formula  space group  system  theory  remark  conduction band minimum below the vacuum level [eV]
SnGe4S2Se3 (11-20) surface  R3m  7.8 Å thick film  LDA  doubtful: the cells may differ in a second way, such as a distortion that only some of them made, so their differences needn't come from the stated change  4.3